{"formula": "tetragonal stannous sulfide (SnS)", "sg": "P-4, tetragonal", "case": "non-spin-polarized", "xc": "r²SCAN+rVV10", "volumetric mass density [g/cm³]": 4.89, "energy of cohesion [eV per atom]": 3.76, "measured": "SnS (Pnma): cohesive energy 682 kJ/mol, or 3.53 eV per atom (heats of formation); SnS (orthorhombic, Pnma): density 5.08 g/cm³"}
{"formula": "GdBi16ScAs6Te18", "sg": "P1", "xc": "r²SCAN+rVV10", "volumetric mass density [g/cm³]": 7.58, "signed distance to the hull of all other phases (positive above) [meV atom⁻¹]": 97, "energy of cohesion [eV per atom]": 2.95}
{"formula": "orthorhombic CaO5Zr2", "sg": "Cmcm, orthorhombic", "xc": "DFT-r2SCAN", "volumetric mass density [g/cm³]": 4.26, "signed distance to the hull of all other phases (positive above) [meV atom⁻¹]": 36, "energy of cohesion [eV per atom]": 7.06}
{"formula": "monoclinic Al2N4ZnZr", "sg": "Pc, monoclinic", "xc": "DFT-r2SCAN", "volumetric mass density [g/cm³]": 4.65, "signed distance to the hull of all other phases (positive above) [meV atom⁻¹]": 56, "energy of cohesion [eV per atom]": 5.51}
{"formula": "tetragonal Al20Li2Mg", "sg": "I4/mmm, tetragonal", "xc": "DFT-r2SCAN", "volumetric mass density [g/cm³]": 2.56, "energy of cohesion [eV per atom]": 3.35, "DOS at EF [per eV per atom]": 0.336}
{"formula": "orthorhombic AlCu9", "sg": "Pmma, orthorhombic", "xc": "DFT-r2SCAN", "volumetric mass density [g/cm³]": 8.49, "signed distance to the hull of all other phases (positive above) [meV atom⁻¹]": 23, "energy of cohesion [eV per atom]": 3.92, "DOS at EF [per eV per atom]": 0.26}
{"formula": "orthorhombic Ge12RhRu7", "sg": "P21212, orthorhombic", "xc": "DFT-r2SCAN", "volumetric mass density [g/cm³]": 9.16, "signed distance to the hull of all other phases (positive above) [meV atom⁻¹]": 25, "energy of cohesion [eV per atom]": 5.12, "DOS at EF [per eV per atom]": 0.38}
{"formula": "HfTiC", "sg": "F-43m", "xc": "DFT-r2SCAN", "volumetric mass density [g/cm³]": 8.78, "signed distance to the hull of all other phases (positive above) [meV atom⁻¹]": 39, "energy of cohesion [eV per atom]": 6.95, "DOS at EF [per eV per atom]": 0.34}